gas-phase reaction AlBr2 → AlBr + Br by PBE0-D3(BJ) -> r(Al-Br), leaving ligand, reactant geometry 2.262 Å, total Wiberg-Mayer bond order to the leaving ligand 1.08, relaxed bond stiffness (inverse compliance) of the bond being cleaved 193 N/m, Bader charge of the leaving ligand in the reactant -0.78 e, vertical bond dissociation energy, electronic energy only 259 kJ mol⁻¹
gas-phase reaction AlBr → Al + Br by PBE0-D3(BJ) -> r(Al-Br), leaving ligand, reactant geometry 2.313 Å, total Wiberg-Mayer bond order to the leaving ligand 1.13, relaxed bond stiffness (inverse compliance) of the bond being cleaved 162 N/m, Bader charge of the leaving ligand in the reactant -0.83 e, vertical bond dissociation energy, electronic energy only 446 kJ mol⁻¹